DFT results

otherwise Cl-covered Si(001)-2×1, reaction BCl3(g) → BCl2* + Cl* (dissociative adsorption) at the two atoms of one dimer (bare Si and bare Si), 2.36 nm² cell by transition-state theory on r²SCAN+rVV10 (remark: this method missed its lab check on barriers; a barrierless path may exist) → log_10 r for barrier crossing from the gas phase (r in s⁻¹ per unoccupied site, p = 1 Torr, T = 400 °C) 2.8, log_10 r for barrier crossing from the gas phase (r in s⁻¹ per unoccupied site, p = 1 Torr, T = 600 °C) 2.7, log_10 r for barrier crossing from the gas phase (r in s⁻¹ per unoccupied site, p = 1 Torr, T = 800 °C) 2.6, log_10 r for barrier crossing from the gas phase (r in s⁻¹ per unoccupied site, p = 1 Torr, T = 1000 °C) 2.6, log10 surface reaction rate constant (s⁻¹, from the adsorbed state, 400 °C) 11.1, log10 surface reaction rate constant (s⁻¹, from the adsorbed state, 600 °C) 11.3
hydroxylated α-quartz SiO2(0001) surface with a geminal silanol density of 9.7 OH/nm², etch step (*O)2Si(OH)2 + HF(g) → (*O)2SiF(OH) + H2O(g) (HF replacing OH, with a neighbouring group of the surface as the proton's relay), 1.44 nm² surface cell by transition-state theory on ωB97M-V//r²SCAN+rVV10 (remark: r2SCAN+rVV10 missed its lab check on barriers; a lower path may exist) → log10 of the pseudo-first-order rate constant in s⁻¹ per free site, from the gas at 1 Torr and 25 °C -12.2, log10 of the pseudo-first-order rate constant in s⁻¹ per free site, from the gas at 1 Torr and 250 °C -6.2, log10 of the pseudo-first-order rate constant in s⁻¹ per free site, from the gas at 1 Torr and 600 °C -3.0, log10 k_ads→TS (s⁻¹) at 25 °C, adsorbed state as reactant -9.1, log10 k_ads→TS (s⁻¹) at 250 °C, adsorbed state as reactant -0.1, log10 k_ads→TS (s⁻¹) at 600 °C, adsorbed state as reactant 4.7